Calculated properties

BaAg2Al3 (P6/mmm) was studied in r2SCAN meta-GGA, where its enthalpy of formation equals -0.26 eV/atom.

the barium copper silicide Ba<sub>3</sub>Cu<sub>4</sub>Si<sub>2</sub> (No. 189) was studied in r2SCAN meta-GGA, where its total magnetic moment per atom equals 0.00 μB per atom.

Within r²SCAN+rVV10, the cesium sodium thallium fluoride Cs<sub>2</sub>NaTlF<sub>6</sub> (No. 225) is found to have a total magnetic moment per atom of 0.00 μB per atom.

Within r2SCAN meta-GGA, MoZn<sub>4</sub>In<sub>8</sub>Sn<sub>3</sub>P<sub>16</sub> (No. 115) is found to have a cell volume per atom of 23.9 Å³/atom.

Within r2SCAN meta-GGA, the (01-12) surface plane of Ca<sub>3</sub>Ag<sub>2</sub>Al<sub>7</sub> intermetallic (No. 166) is found to have a surface energy γ of 0.98 J/m2.

Within r2SCAN meta-GGA, the (102) surface plane of Ni<sub>3</sub>Pt<sub>2</sub> intermetallic (No. 2) is found to have a surface energy γ of 1.83 J/m2.

Within r2SCAN meta-GGA, MnFe<sub>2</sub>Co intermetallic (No. 139) is found to have an incompressibility of 151 GPa.

Within r²SCAN+rVV10, Pd<sub>4</sub>Pt<sub>2</sub>Au<sub>3</sub>Bi intermetallic (No. 99) (remark: the magnetic order is undecided) is found to have a total magnetic moment per atom of 0.05 μB per atom.

Hf<sub>3</sub>Zr<sub>2</sub>TaC<sub>4</sub>N<sub>2</sub> (No. 51) was studied in GGA-PBEsol, where its total magnetic moment per atom equals 0.00 μB per atom.

Within r²SCAN+rVV10, Sm4(HO2)(SeO3)4(OH)3·4H2O (P1) is found to have a cell volume per atom of 11.0 Å³/atom.

Within r2SCAN meta-GGA, CuAlSnGeN<sub>4</sub> (No. 82) is found to have an E<sub>hull</sub> (compound itself excluded from the hull) of 117 meV atom⁻¹.

monoclinic molybdenum(IV) oxide (No. 14) was studied in r2SCAN meta-GGA, where its E<sub>hull</sub> (compound itself excluded from the hull) equals 41 meV atom⁻¹.

Within r²SCAN+rVV10, the cesium titanium telluride CsTiTe<sub>2</sub> (No. 166) (remark: the magnetic order is undecided) is found to have a total magnetic moment per atom of 0.00 μB per atom.

Within r2SCAN meta-GGA, Fe<sub>4</sub>Pt<sub>3</sub>Au intermetallic (No. 123) is found to have an incompressibility of 203 GPa.

The (110) surface plane of purple plague (gold dialuminide) was studied in GGA-PBEsol, where its surface energy γ equals 1.34 J/m2.

Within r2SCAN meta-GGA, (NH<sub>4</sub>)<sub>3</sub>NaSn<sub>4</sub>F<sub>12</sub> (No. 1) is found to have a cell volume per atom of 12.8 Å³/atom.